- MoGeSi [P-62m]: HSE06 volume 14.9 Å³/atom
- Al$_{4}$GeO$_{10}$Ti [Amm2]: r2SCAN volume 10.0 Å³/atom